At the DFT-HSE06 level, a scandium-for-hafnium substitution neighboring a magnesium-for-hafnium substitution in hafnium(IV) oxide in Pca2<sub>1</sub>, no. 29 (remark: the host may rearrange around Mg_Hf–Sc_Hf(+1)) shows a total magnetic moment in charge state +1 of 2 μB.